Calculated properties

Compound  System  Method  Remark  Result
amorphous hydrogenated silicon with 10 at.% hydrogen content (simulated as H₁₂Si₁₀₈)  reaction Si-H + H2O → Si-OH + H2 of one molecule with one Si-H bond, at one 1.5 Å bond picked for a low product, with the attacked Si bonded to 1 H and 3 Si, and the leaving H to 1 Si, with the molecule beside it, before it reacts  r2SCAN+rVV10  a learned potential made the glass  distance of the departing hydrogen atom from the attacked silicon atom 1.49 angstrom; d(Si–O) between the attacked atom and the O from the molecule 3.88 angstrom; separation between the incoming molecule's O and the transferred H 0.97 angstrom; distance d between the departing hydrogen and the hydrogen being transferred 2.46 angstrom
a Si vacancy near the interface of Si4O5N2 on Si(001)  5.0 Å into the Si from interface 2, at a site bonded to 4 Si  HSE06 hybrid DFT  one site in one model; the defect moves or rebonds away from this site; a nearby site is lower; a lower state of another sort isn't counted; this method missed its lab check  Et − Ev (0/-1), Si 0.57 eV; depth of the (0/-1) transition level below the Si conduction band edge 0.56 eV; defect level (0/-1) above EV of a-Si₄O₅N₂ 2.76 eV; CTL (0/-1) depth below the a-Si₄O₅N₂ CBM 3.24 eV